DFT results

| Formula | Symmetry | Case | Theory | Remark | Result |
|---|---|---|---|---|---|
| Hf2ZrS4Te2 | P-3m1 | neutral Te-on-S antisite (TeS) (next to 3 Hf), 36-atom cell | r2SCAN+D3(BJ) | - | density of states within about 0.4 eV of the Fermi energy 0.213 states/eV per atom |
| Pt3B | P2221 | Al replacing B (AlB), 1 in 8 | HISS | - | density of states within about 0.4 eV of the Fermi energy 0.340 states/eV per atom |
| Fe3Co4NiB4 | Cmm2 | - | r2SCAN+rVV10 | - | density of states within about 0.4 eV of the Fermi energy 0.539 states/eV per atom; spin polarization near E_F -53.41 %; maximum site-projected spin moment 2.576 Bohr magnetons |
| IrRh2Pt | P4/mmm | - | HSE06 | - | density of states within about 0.4 eV of the Fermi energy 0.845 states/eV per atom |
| La6Rh2CoPt | R3 | Ag substituting for Rh (next to 1 Co and 6 La), 1 in 8 | HSE12s | - | density of states within about 0.4 eV of the Fermi energy 0.648 states/eV per atom |
| WCr4Ga | F-43m | Cd substituting for Ga, 1 in 4 | LDA | - | density of states within about 0.4 eV of the Fermi energy 0.713 states/eV per atom |
| Mg5Y3 | Cmmm | Ca replacing Mg (CaMg) (site 3 of 3), 1 in 20 | PBEsol | - | density of states within about 0.4 eV of the Fermi energy 0.865 states/eV per atom |
| kotulskite (palladium monotelluride) | - | As replacing Te (AsTe), 1 in 24 | PBEsol | doubtful | density of states within about 0.4 eV of the Fermi energy 0.418 states/eV per atom |
| Ti3NiAg2Al15 | Cm | - | r2SCAN+rVV10 | - | density of states within about 0.4 eV of the Fermi energy 0.451 states/eV per atom; mixing energy relative to TiNiAl5 and TiAgAl5 in the R3m structure 12.74 meV/atom |
| Ti2Nb2CN3 | P4/mmm | - | mBEEF | - | density of states within about 0.4 eV of the Fermi energy 0.433 states/eV per atom |
| Zr4GaAl | P4/mcc | - | HSEsol | - | density of states within about 0.4 eV of the Fermi energy 0.816 states/eV per atom |
| TiAl3N4 | I4/mmm | - | PBEsol | - | density of states within about 0.4 eV of the Fermi energy 0.266 states/eV per atom |